First-principles data

transition-state theory on HSE06-D3(BJ) on r2SCAN+rVV10 geometries gives one He atom on unsupported pristine monolayer MoTe2 in the 1H phase (remark: not checked against measurements; rough, by a factor of ten or more; no tunnelling) a log10 of the rate of crossing the barrier through the sheet in s⁻¹ (per opening, from the gas at 1 bar, 25 °C) of -57.2 and a log10 of the rate of crossing the barrier through the sheet in s⁻¹ (per opening, from the gas at 1 bar, 400 °C) of -21.5. optB88-vdW//rev-vdW-DF2 predicts that acac ligand transfer from adsorbed Rh(acac)2 to the Rh(100) surface leaving adsorbed Rh(acac) (acac: acetylacetonate) (remark: the same calculation in rev-vdW-DF2 missed its lab check; DFT didn't follow the whole path) has an activation barrier from the adsorbed reactant of 0.73 eV. r²SCAN gives the F_O–V_Ga complex in β-gallia (C2/m) (mean bond lengths 1.84 Å to the 4 O neighbours of the Ga site and 1.91 Å to the 3 Ga neighbours of the O site, net magnetization 1 μB at charge -1 and 0 μB at charge -2, metastable configuration of charge -1) (remark: such energies were too low in their lab check) a vertical emission energy if radiative (electron capture at charge -1) of 1.20 eV. LAK on r2SCAN geometries gives an O atom (bonded to 3 In and 1 Zn; 3.64 Å from the defect) at an O vacancy (charge +2; the missing O was bonded to 2 Ga and 1 Zn; nearest metals Zn at 2.1 Å, Ga at 2.4 Å, Zn at 2.9 Å, Ga at 2.9 Å and In at 3.1 Å) in InGaZnO4 with an amorphous structure (remark: such values missed their lab check; a learned potential made the glass) a quadrupole coupling C_Q of ¹⁷O of -2.94 MHz.